Crystal, Space group, Case, Theory, Remark, Calculated bandgap [eV], experiment
Nb6InGa, Pm-3, "+2.4% uniaxial strain along [111], other dimensions held", HSE, -, 0.0, -
zinc telluride (ZnTe), P42/mnm, -, mTASK, -, 2.7, ZnTe (F-43m): band gap 2.26 eV (bulk)
titanium indium gallium carbide (Ti4InGaC2), R-3m, -, HSE, -, 0.0, -
ScHSSe, Cmc21, -, MN15-L, -, 1.6, -
rubidium cobalt hydride (Rb3CoH6), Fm-3m, at 3 GPa, HSEsol, -, 4.5, -
Ni-Pt-Sn compound Ni7PtSn8, P-3m1, "-2.25% uniaxial strain along [1-100], other dimensions held", SOGGA, -, 0.0, -
Ba2SrTi3O9, Amm2, -, r²SCAN, -, 2.5, -
ordered Cs0.5Li0.5O, C2/c, -, GW (G0W0@r²SCAN), "doubtful: the k-points may have missed a band edge, or a crossing of bands", 5.1, -
magnesium cadmium zinc sulfide (Mg2Cd3ZnS6), P2/m, -3% uniaxial strain along [001], HSE06@PBE, doubtful: the cell's symmetry or starting geometry may have kept it from a lower structure, 1.1, -
ordered Cd0.75Hg0.25S, R3m, +1% biaxial strain in the (11-20) plane, DFT-LDA, -, 0.2, -
Zr-Cr-Ti-Mn compound Zr2CrTi2Mn, Cmcm, -, HISS, doubtful: it relaxed to a cell whose proportions differ from the given one's by over 8%, 0.0, -
barium zirconium oxide (BaZrO3), I4/mcm, +6.75% shear strain between [100] and [001], evGW@r²SCAN, -, 5.2, "unstrained BaZrO3 (cubic perovskite, Pm-3m): band gap 5.3 eV"
ZrMnZn3Hg, R3m, +0.8% uniaxial strain along [0001], r²SCAN, -, 0.0, -
osmium chloride (OsCl4), Cmmm, -, evGW@r²SCAN, -, 3.0, -
SrLa2Al2Ge4, P-1, P-1 order, GGA-PBEsol, -, 0.0, -
Nb-Mn compound Nb8Mn, Fmmm, at 4 GPa, HSE, -, 0.0, -
Al2YBP4, Imm2, -, DFT-LDA, -, 0.0, -
TiCaP2O8, C2/m, +2.4% biaxial strain in the (100) plane, CAM-B3LYP, -, 7.2, -
indium tungsten oxide (In6WO12), R-3, -, CAM-B3LYP, -, 6.8, -
rubidium magnesium arsenide (RbMg4As3), P4/mmm, -, DD-RSH-CAM, -, 1.9, -
Fe-Co-Ni-Pd compound FeCo2NiPd, P-1, P-1 order with 80% unlike pairs, WC, -, 0.0, -
ordered Ti0.25Zr0.75Rh, Pmmm, -, r²SCAN, -, 0.0, -
Al4Ga2P3Sb3, P-4m2, -2.4% biaxial strain in the (001) plane, HSE12s, -, 0.9, -
SiTe2, Pa-3, +1.6% uniaxial strain along [111], HSE, -, 0.0, -